DFT results

DFT-r2SCAN run on scandium silicide (Sc5Si3) in P6_3/mcm, Ga in dilute solid solution (remark: it replaces Si) finished: enthalpy of dissolution per solute atom at saturation = 0.02 eV, volume change ΔV = 3.3 Å³ per solute atom